## Cl/Si(100)-(2×1) at one Cl per dimer atom, reaction Cl* + SiH4 → H* + SiH3Cl, simulation cell cross-section 1.18 nm²
r²SCAN+rVV10 results
newly formed H-Si bond length in the product: 1.49 angstrom